Computed values

## Fe2C in Pnnm
HSE06 hybrid DFT results
electronic DOS in a window of about ±0.4 eV centered on the Fermi energy: 0.383 states/eV per atom
electron spin polarization in an energy window around E$_{F}$: 1.29 %
max. atomic spin moment m$_{s}$: 2.449 μ_B

## FrZnAs in P-6m2
HSE12s results
calculated band gap: 0.7 eV

## Zr$_{2}$CuP$_{2}$ in P6$_{3}$/mmc
HSE06 hybrid DFT results
remark: doubtful: the average over energy may be far from the value at the Fermi level itself, and can even change the other way
electronic DOS in a window of about ±0.4 eV centered on the Fermi energy: 0.349 states/eV per atom

## PdNi$_{3}$Ge$_{2}$ in P4mm
DFT (PBEsol) results
formation energy: -0.4 eV atom⁻¹